We ran r2SCAN+rVV10 on hydroxylated (001)-oriented monoclinic ZrO$_2$ with 7.5 bridging OH nm⁻², plus 0.9 adsorbed HCl nm⁻² (lateral cell area of 1.07 nm²) (remark: from a provisional projection) and found that its arithmetic mean of the Cl-Zr ICOHP over added Cl atoms bonded to 1 Zr is -3.16 eV and its avg. Cl-Zr bond order from ICOBI, added Cl on 1 Zr is 0.52.